DFT results

## Ru7Ti in #225
PBEsol results
density of electronic states g(E) within roughly 0.2 eV on either side of the Fermi level: 1.071 states/eV per atom

## F5In2OW in #107, under an applied pressure of 12 GPa
PBEsol results
density of electronic states g(E) within roughly 0.2 eV on either side of the Fermi level: 0.565 states/eV per atom

## Fe2GaU2 in #127
PBEsol+SOC results
density of electronic states g(E) within roughly 0.2 eV on either side of the Fermi level: 1.362 states/eV per atom

## Nb6C3N in R3
PBEsol results
density of electronic states g(E) within roughly 0.2 eV on either side of the Fermi level: 0.534 states/eV per atom

## InU in #123
PBEsol+SOC results
density of electronic states g(E) within roughly 0.2 eV on either side of the Fermi level: 1.840 states/eV per atom
maximum absolute local orbital moment: 0.601 μB

## Co2GaIr2Mn2Si in #115
HSE03 results
density of electronic states g(E) within roughly 0.2 eV on either side of the Fermi level: 0.260 states/eV per atom
spin polarization around the Fermi energy: 9.12 %
largest local spin magnetic moment μ_spin: 3.778 μB

## AlB2-type NbB2 in P6/mmm, +4.5% shear strain between [11-20] and [0001]
AM05 results
density of electronic states g(E) within roughly 0.2 eV on either side of the Fermi level: 0.348 states/eV per atom
average Fermi velocity: 8.000 10⁵ m/s

## CuFePdPt in #216
HSE06 results
density of electronic states g(E) within roughly 0.2 eV on either side of the Fermi level: 0.423 states/eV per atom
spin polarization around the Fermi energy: -54.73 %
largest local spin magnetic moment μ_spin: 3.731 μB

## Zr2NbSe2Te4 in P3m1
M11-L results
density of electronic states g(E) within roughly 0.2 eV on either side of the Fermi level: 0.428 states/eV per atom

## Au2HfTi in #12
r2SCAN results
density of electronic states g(E) within roughly 0.2 eV on either side of the Fermi level: 0.482 states/eV per atom
spin polarization around the Fermi energy: 16.71 %
largest local spin magnetic moment μ_spin: 1.221 μB

## AlLiNiSc in #216
MS2 results
density of electronic states g(E) within roughly 0.2 eV on either side of the Fermi level: 0.857 states/eV per atom
average Fermi velocity: 2.817 10⁵ m/s

## AlPtTa6 in #200, keeping the V6PtAl lattice
PBEsol results
density of electronic states g(E) within roughly 0.2 eV on either side of the Fermi level: 1.066 states/eV per atom
Hill shear modulus: 172.6 GPa
E_VRH: 466.0 GPa
C11: 892.4 GPa
C12: 330.8 GPa
C44: 123.2 GPa

## B2 AlPd
LAK results
density of electronic states g(E) within roughly 0.2 eV on either side of the Fermi level: 0.309 states/eV per atom
average Fermi velocity: 10.84 10⁵ m/s

## Ga2In2STe5 in #8, (100) in-plane biaxial strain of +1.5%
PBEsol results
density of electronic states g(E) within roughly 0.2 eV on either side of the Fermi level: 0.067 states/eV per atom
strain energy: 2.452 meV per atom
direction-averaged in-plane stress σip (positive for tension): 0.871 GPa

## PbRhSc3SiY3 in #174, (0001) in-plane biaxial strain of -2.4%
vdW-DF3-opt2 results
remark: doubtful: the average over energy may be far from the value at the Fermi level itself, and can even change the other way
density of electronic states g(E) within roughly 0.2 eV on either side of the Fermi level: 1.045 states/eV per atom

## Nb2PtS6 in #12, under an applied pressure of 2 GPa
r²SCAN+rVV10 results
density of electronic states g(E) within roughly 0.2 eV on either side of the Fermi level: 0.150 states/eV per atom

## Fe6Ga2N in #225
vdW-DF-cx results
density of electronic states g(E) within roughly 0.2 eV on either side of the Fermi level: 0.920 states/eV per atom
spin polarization around the Fermi energy: -26.71 %
largest local spin magnetic moment μ_spin: 1.714 μB

## Co8Pt in I4/mmm, on the lattice of Co8Ni
r2SCAN results
density of electronic states g(E) within roughly 0.2 eV on either side of the Fermi level: 0.774 states/eV per atom
spin polarization around the Fermi energy: -67.00 %
Hill shear modulus: 121.4 GPa
E_VRH: 315.9 GPa
C11: 464.6 GPa
C12: 107.0 GPa

## GaPu in #139, +1.5% strain applied along the [110] axis
PBEsol results
density of electronic states g(E) within roughly 0.2 eV on either side of the Fermi level: 2.309 states/eV per atom
spin polarization around the Fermi energy: 81.85 %
largest local spin magnetic moment μ_spin: 5.253 μB
strain energy: 1.057 meV per atom
longitudinal stress in uniaxial tension (+) or compression (−): 1.104 GPa

## AlIn2P4Y in #139
r2SCAN results
density of electronic states g(E) within roughly 0.2 eV on either side of the Fermi level: 0.262 states/eV per atom

## Cu8V in #139, keeping the VRh8 lattice
HISS results
density of electronic states g(E) within roughly 0.2 eV on either side of the Fermi level: 0.237 states/eV per atom
spin polarization around the Fermi energy: -8.11 %
largest local spin magnetic moment μ_spin: 2.856 μB

## Co8MoV in #83
BLYP results
remark: doubtful
density of electronic states g(E) within roughly 0.2 eV on either side of the Fermi level: 1.429 states/eV per atom
spin polarization around the Fermi energy: -34.22 %
largest local spin magnetic moment μ_spin: 1.221 μB

## Co2Cu3Pt2 in #12, (001) in-plane biaxial strain of -0.75%
PBEsol results
density of electronic states g(E) within roughly 0.2 eV on either side of the Fermi level: 0.991 states/eV per atom
spin polarization around the Fermi energy: -59.86 %
largest local spin magnetic moment μ_spin: 1.680 μB
strain energy: 1.408 meV per atom
direction-averaged in-plane stress σip (positive for tension): -2.412 GPa

## PtS3SeW in #6
LDA results
density of electronic states g(E) within roughly 0.2 eV on either side of the Fermi level: 0.408 states/eV per atom

## cubic perovskite BaFeO3, ε = +2.4% along [001], all other strain components zero
TM results
density of electronic states g(E) within roughly 0.2 eV on either side of the Fermi level: 0.233 states/eV per atom
spin polarization around the Fermi energy: -13.32 %
largest local spin magnetic moment μ_spin: 2.996 μB
strain energy: 4.963 meV per atom
longitudinal stress in uniaxial tension (+) or compression (−): 5.411 GPa

## BaLa2Pt in #166
TM results
density of electronic states g(E) within roughly 0.2 eV on either side of the Fermi level: 1.368 states/eV per atom
average Fermi velocity: 2.132 10⁵ m/s

## MoNi4Pd2Zn in P-4m2
LDA results
density of electronic states g(E) within roughly 0.2 eV on either side of the Fermi level: 0.464 states/eV per atom

## CuNi5 in #187, (0001) in-plane biaxial strain of +1.5%
PBEsol results
density of electronic states g(E) within roughly 0.2 eV on either side of the Fermi level: 1.774 states/eV per atom
spin polarization around the Fermi energy: -78.84 %
largest local spin magnetic moment μ_spin: 0.652 μB
MAE (positive for easy axis): 0.008 meV per atom
volumetric magnetocrystalline anisotropy Kmc (positive for easy axis, negative for easy plane): 0.116 MJ/m³
orbital magnetic moment μL of the most magnetic species: 0.047 μB

## AgIr3Pt in #160, under an applied pressure of 2.5 GPa
v2-sregTM results
density of electronic states g(E) within roughly 0.2 eV on either side of the Fermi level: 1.103 states/eV per atom

## Sc5In4Sn in P4/mmm, on the lattice of Sc5In4Ga
OFR2 results
density of electronic states g(E) within roughly 0.2 eV on either side of the Fermi level: 1.009 states/eV per atom

## Heusler Co2MnSi in #225, (001) in-plane biaxial strain of +0.8%
PBEsol results
density of electronic states g(E) within roughly 0.2 eV on either side of the Fermi level: 0.306 states/eV per atom
average Fermi velocity: 5.099 10⁵ m/s
spin polarization around the Fermi energy: 97.50 %
largest local spin magnetic moment μ_spin: 2.940 μB
strain energy: 1.232 meV per atom
direction-averaged in-plane stress σip (positive for tension): 2.460 GPa
experimental value: unstrained Co2MnSi (L21, Fm-3m): ordered moment 3.6 μB (for Mn)

## cubic perovskite SrNbO3 in Pm-3m, at 10 GPa
r2SCAN results
density of electronic states g(E) within roughly 0.2 eV on either side of the Fermi level: 0.224 states/eV per atom